Calculated properties

Calculations on Na7Zn3Cl13 (P63) with r2SCAN yield a static k value of 6.3.